compound; space group; theory; result
KMgZnBr5; C2/c; r²SCAN+rVV10; "electron density of states mass 0.34 m_e; effective density of conduction states at 300 K 5e+18 per cm³; distance to the next conduction band 0.70 eV; hole mass 2.5 m_e; hole density of states mass 4.1 m_e; effective density of valence states at 300 K 2.1e+20 per cm³"
C13H17Cl2N5O2Pt; P-1; r²SCAN+rVV10; "energy above hull 245 meV/atom; cohesive energy 4.66 eV/atom; density 2.19 g/cm³; formation energy with spin-orbit coupling -0.203 eV/atom"